Task: estimate the r²SCAN result for an O atom (bonded to 2 In and 2 Zn; 2.78 Å from the defect) at interstitial H (charge -1; as H on metal; nearest metals Zn at 1.7 Å, In at 2.1 Å, Zn at 2.9 Å, Ga at 3.0 Å and In at 3.2 Å) in InGaZnO4 in the amorphous phase (remark: not checked against measurements; a learned potential made the glass; usually not the lowest form at this charge; includes a lasting rearrangement of the glass; without the cell's charged background, about 0.2 eV higher per unit of positive charge; with the core hole its sign may differ).
Answer: initial-state contribution to the O 1s binding energy shift from the average over O atoms in the defect-free film 0.30 eV and initial-state O 1s core-level binding energy shift relative to the same atom in the defect-free structure 0.10 eV